DFT results

* clean anatase-TiO2(101) slab, C atom (bonded to H, N and C; one of 2 alike) of intact adsorbed pyrrole, surface coverage 0.86 nm⁻²: r2SCAN ΔSCF on r2SCAN+rVV10 geometries (remark: not checked against measurements) core-level C 1s binding-energy shift (relative to C bonded to H, N and C in gaseous pyrrole) -0.38 eV, initial-state part of the C 1s shift (relative to C bonded to H, N and C in gaseous pyrrole) 0.90 eV, final-state (screening) part of the C 1s shift (relative to C bonded to H, N and C in gaseous pyrrole) -1.28 eV
* bare zinc-blende ZnS(110), C atom (bonded to 2 H, O and C) of intact adsorbed EtOH, surface coverage 0.82 nm⁻²: r2SCAN ΔSCF on r2SCAN+rVV10 geometries (remark: not checked against measurements) shift in C 1s binding energy relative to C bonded to 2 H, O and C in gas-phase ethanol -0.31 eV, initial-state part of the C 1s shift (relative to C bonded to 2 H, O and C in gaseous EtOH) 1.17 eV, final-state (screening) part of the C 1s shift (relative to C bonded to 2 H, O and C in gaseous EtOH) -1.48 eV